Simulation summary

When orthorhombic As2TaW (Pmn21, no. 31) is calculated with r²SCAN, the theoretical energy gap is 0.00 eV.
When Bi_Sn in monoclinic CdCu2S3SeSn (Cm, no. 8) (1-in-4 replacement) is calculated with PET-OMat-S+D3(BJ) (machine-learned potential), the ΔE_sub is 1.11 eV.
We ran HSE06 on the (100) facet of tetragonal Ga2Ni5Si (I4/mmm, no. 139) (5.4 Å thin film) and found that its density of states within about 0.2 eV of the Fermi energy is 0.434 states/eV per atom.
When a thin film exposing the (010) face of Al2O7Si2 (≈12-Å-thick layer with the outermost Al substituted by Sc, indices in the ordered crystal's lattice basis) is calculated with PBEsol, the average nearest-neighbor distance is 1.682 angstrom, the geometric thickness (center to center of the outermost atoms) is 11.22 angstrom and the distance from a substituted site to the nearest host atom in the film is 1.958 angstrom.
We ran LDA on tetragonal Co2NiW (I4/mmm, no. 139) (remark: doubtful: it includes the strain energy of another functional's geometry) and found that its formation energy from the elements is -0.12 eV atom⁻¹.
We ran MACE-MPA-0+D3(BJ) (machine-learned potential) on S_Se (site 4 of 4) in hexagonal ordered W0.75Mo0.25Se2 (P-6m2, no. 187) (1-in-24 replacement) and found that its ΔE_sub is -0.45 eV.
When a neutral Li interstitial in LiSrZnF6 (P312) (27-atom cell) is calculated with r²SCAN, the density of states within about 0.4 eV of the Fermi energy is 0.580 states/eV per atom.
When SrCaAg2 (P4/mmm) is calculated with r²SCAN, the formation energy from the elements is -0.26 eV atom⁻¹.
When KScTi2O6 (C2/c) is calculated with MACE-MPA-0 (machine-learned potential), the frequency of the lowest Γ-point optical mode (negative values denote imaginary frequencies) is 33.21 cm⁻¹.
When orthorhombic Ga4Sb2SnTe (Fmm2, no. 42) is calculated with LDA (remark: doubtful: it includes the strain energy of another functional's geometry), the formation energy from the elements is -0.11 eV atom⁻¹.
We ran LDA on neutral Ni_Se in a sheet of Ni5Se2Si (32-atom host supercell) and found that its theoretical HOMO-LUMO gap is 0.000 eV.
We ran r²SCAN+D3(BJ) on Si substituting for As in Rb2SrCaAs2 (P-4m2) (1 in 8) and found that its total magnetic moment per cell is 1 Bohr magnetons.
We ran HSE06 on BaPbCu4O4 (I-4m2) and found that its crystallographic density D_x is 6.909 g/cc, its average nearest-neighbor distance is 1.980 angstrom, its a-axis lattice constant is 5.661 angstrom, its avg. distance from Ba to its 6 NNs is 2.751 angstrom and its avg. distance from Pb to its 6 NNs is 2.725 angstrom.
We ran r²SCAN on neutral Vac_Ni (site 2 of 2) in hexagonal HfNi6Ta (P-6m2, no. 187) (relative to the pure elements, supercell of 24 atoms) and found that its formation energy E_f is 1.82 eV.
We ran optB88-vdW on rhombohedral Ir3Ta (R-3m, no. 166) and found that its density of states within about 0.4 eV of the Fermi energy is 0.410 states/eV per atom.
We ran PBEsol on a neutral H vacancy in Ca5Ge3H (I4/mcm) (36-atom cell) (remark: doubtful: it relaxed to a cell whose proportions differ from the given one's by over 8%) and found that its density of states within about 0.4 eV of the Fermi energy is 0.486 states/eV per atom.